DFT results

Within ωB97M-V/SMD//B3LYP-D4, the second intermediate in the aqueous cleavage of the Si-N bond of Si(NHSiH3)2(NH2)-NHSiH3 (a cluster model of silicon nitride) by HO2⁻ (keeping its O-O bond) (3 further explicit waters, etchant at 1 mol/L, associative path; at this point: adduct) is found to have a Si-N Wiberg bond order (bond to the leaving group) of 0.32, an intrinsic atomic orbital charge on the central Si of 1.69 e, an intrinsic atomic orbital charge on the leaving N of -0.97 e and a Si-O Wiberg bond order (new bond) of 0.68.

Within ωB97M-V/SMD//B3LYP-D4, the fourth intermediate in the aqueous cleavage of the Si-N bond of Si(NH2)(OH)2-N(SiH3)2 (a cluster model of silicon nitride) by HO2⁻ (keeping its O-O bond) (3 further explicit waters, etchant at 1 mol/L, associative path; at this point: adduct) is found to have a Si-N Wiberg bond order (bond to the leaving group) of 0.33, an intrinsic atomic orbital charge on the central Si of 1.78 e and an intrinsic atomic orbital charge on the leaving N of -1.10 e.

Within ωB97M-V/SMD//B3LYP-D4, the first intermediate in the aqueous cleavage of the Si-N bond of Si(OSiH3)(NH2)2-NHSiH3 (a cluster model of silicon oxynitride) by F⁻ with NH4⁺ (3 further explicit waters, etchant at 1 mol/L, its parts already together, associative path; at this point: adduct) is found to have a Si-N Wiberg bond order (bond to the leaving group) of 0.74, an intrinsic atomic orbital charge on the central Si of 1.78 e, an intrinsic atomic orbital charge on the leaving N of -1.18 e and a Si-F Wiberg bond order (new bond) of 0.42.

the third saddle point on the path by which water, aided by H3PO4, cleaves the Si–N bond of the silicon nitride model compound SiF3-NHSiF3 in aqueous solution (3 further explicit waters, etchant at 1 mol/L, associative path; at this point: 2 H transfers) was studied in ωB97M-V/SMD//B3LYP-D4, where its Si-N Wiberg bond order (bond to the leaving group) equals 0.56, its intrinsic atomic orbital charge on the central Si equals 1.91 e and its intrinsic atomic orbital charge on the leaving N equals -1.18 e.

Within ωB97M-V/SMD//B3LYP-D4, the first transition state in the aqueous cleavage of the Si-N bond of Si(CH3)(NH2)2-NHSiH3 (a cluster model of SiCN) by H2F3⁻ (3 further explicit waters, etchant at 1 mol/L, associative path; at this point: Si-F forms) is found to have a Si-N Wiberg bond order (bond to the leaving group) of 0.83, an intrinsic atomic orbital charge on the central Si of 1.68 e, an intrinsic atomic orbital charge on the leaving N of -1.17 e and a Si-F Wiberg bond order (forming bond) of 0.15.

Within ωB97M-V/SMD//B3LYP-D4, the first transition state in the aqueous cleavage of the Si-N bond of Si(NH2)2(OH)-NHSiH3 (a cluster model of silicon nitride) by HF2⁻ (no further explicit waters, etchant at 1 mol/L, associative path; at this point: Si-F forms) is found to have a Si-N Wiberg bond order (bond to the leaving group) of 0.74, an intrinsic atomic orbital charge on the central Si of 1.81 e, an intrinsic atomic orbital charge on the leaving N of -1.21 e and a Si-F Wiberg bond order (forming bond) of 0.16.

Within ωB97M-V/SMD//B3LYP-D4, the sixth transition state in the aqueous cleavage of the Si-N bond of SiF3-N(SiH3)2 (a cluster model of silicon nitride) by H3PO4 (2 further explicit waters, etchant at 1 mol/L, associative path; at this point: Si-N breaks and H transfer) is found to have a Si-N Wiberg bond order (bond to the leaving group) of 0.07, an intrinsic atomic orbital charge on the central Si of 1.99 e and an intrinsic atomic orbital charge on the leaving N of -1.16 e.

Within ωB97M-V/SMD//B3LYP-D4, the second transition state in the aqueous cleavage of the Si-N bond of Si(SiH3)2(NH2)-NHSiH3 (a cluster model of silicon-rich nitride) by F⁻ (3 further explicit waters, etchant at 1 mol/L, associative path; at this point: H transfer) is found to have a Si-N Wiberg bond order (bond to the leaving group) of 0.47, an intrinsic atomic orbital charge on the central Si of 1.04 e and an intrinsic atomic orbital charge on the leaving N of -1.04 e.

Within ωB97M-V/SMD//B3LYP-D4, the first intermediate in the aqueous cleavage of the Si-N bond of Si(NH2)(OH)2-NH2 (a cluster model of silicon nitride) by two HF (3 further explicit waters, etchant at 1 mol/L, its parts already together, associative path; at this point: adduct) is found to have a Si-N Wiberg bond order (bond to the leaving group) of 0.44, an intrinsic atomic orbital charge on the central Si of 1.86 e, an intrinsic atomic orbital charge on the leaving N of -0.78 e and a Si-F Wiberg bond order (new bond) of 0.47.

Within ωB97M-V/SMD//B3LYP-D4, the first intermediate in the aqueous cleavage of the Si-N bond of Si(SiH3)2(NH2)-NHSiH3 (a cluster model of silicon-rich nitride) by water (helped by H3PO4) (3 further explicit waters, etchant at 1 mol/L, associative path; at this point: adduct) is found to have a Si-N Wiberg bond order (bond to the leaving group) of 0.77, an intrinsic atomic orbital charge on the central Si of 0.93 e, an intrinsic atomic orbital charge on the leaving N of -1.15 e and a Si-O Wiberg bond order (new bond) of 0.45.

Within ωB97M-V/SMD//B3LYP-D4, the fourth transition state in the aqueous cleavage of the Si-N bond of SiF3-NHSiF3 (a cluster model of silicon nitride) by F⁻ (3 further explicit waters, etchant at 1 mol/L, associative path; at this point: Si-N breaks) is found to have a Si-N Wiberg bond order (bond to the leaving group) of 0.07, an intrinsic atomic orbital charge on the central Si of 2.03 e and an intrinsic atomic orbital charge on the leaving N of -1.06 e.

the second transition state in the aqueous cleavage of the Si-N bond of Si(OSiH3)3-NHSiH3 (a cluster model of silicon oxynitride) by HO2⁻ (keeping its O-O bond) (3 further explicit waters, etchant at 1 mol/L, associative path; at this point: H transfer) was studied in ωB97M-V/SMD//B3LYP-D4, where its Si-N Wiberg bond order (bond to the leaving group) equals 0.53, its intrinsic atomic orbital charge on the central Si equals 1.80 e and its intrinsic atomic orbital charge on the leaving N equals -1.07 e.